* complex of an O vacancy and 2 substitutional La (replacing 2 neighboring Hf) close to the amorphous HfO₂/amorphous InGaZnO₄ interface, 5.7 Å into the amorphous HfO2 from interface 1: HSE06 (remark: one site in one model; a lower structure may be missing; a hybrid's energy for a metal is a doubtful reference; not checked against measurements) passivation reaction energy (negative if exothermic) exchanging atoms with double hcp La and hcp Hf (Fermi level at mid-gap of amorphous InGaZnO4) 3.35 eV